First-principles data

## InBi (space group P4/nmm), Sc substituting for In, 1 in 16
DFT-PBEsol results
unit cell dimension a: 4.907 Å
c lattice constant: 4.812 Å
⟨d_NN⟩ (dopant site, 12-fold coordination): 3.408 Å
ΔV_atom/V_atom: -0.847 %